Computed values

Crystal	Space group	Functional	Mean linear thermal expansivity α (r2SCAN+U, T = 300 K) [ppm/°C]	Average linear CTE (300–1000 K, r2SCAN+U) [ppm/°C]	Average Grüneisen parameter at 300 K (r2SCAN+U)	(∂p/∂T)_V (300 K, r2SCAN+U) [MPa/K]
Nd2NiMnO6	P2_1/c, monoclinic	r²SCAN+U, quasi-harmonic to first order	6.8	8.2	1.22	3.46